First-principles data

formula & symmetry & case & theory & result \\
\hline
YGaS3 & R3c & under 0.5 GPa & DFT (PBEsol) & volume 24 Å³/atom \\
α-AuTi3 & - & - & PW91 & bulk modulus 133 GPa \\
NaLaSn2O6 & I-42m & - & DFT (PBE) & mean electron effective mass 0.30 m_e \\
TaNb4P5 & R-3m & under 12 GPa & TPSS & density of states within about 0.2 eV of the Fermi level 0.691 states/eV per atom \\